Al2O3 on As-terminated In0.5Ga0.5As(001), regular As-As bond with added F (charge -1; 0.2 Å into the In0.5Ga0.5As from the interface; nearest its centre are F at 2.2 Å, Ga at 3.1 Å and Al at 3.3 Å) in a stack; PBEsol on HSE06 geometries (remark: atoms' shifts narrowly missed their lab check; one small model of the interface; the alloy is an ordered stand-in; the passivant doesn't stay bonded at the defect); defect-induced initial-state Ga 2p CLS of a single atom at 3.1 Å from the centre of the defect -0.29 eV; defect-induced initial-state Al 2p CLS of a single atom at 3.3 Å from the centre of the defect -0.53 eV; defect-induced initial-state O 1s CLS of a single atom at 3.3 Å from the centre of the defect -0.60 eV; defect-induced initial-state As 3d CLS of a single atom at 3.7 Å from the centre of the defect -0.73 eV; defect-induced initial-state Al 2p CLS of a single atom at 3.7 Å from the centre of the defect -0.24 eV; defect-induced initial-state O 1s CLS of a single atom at 3.7 Å from the centre of the defect -0.55 eV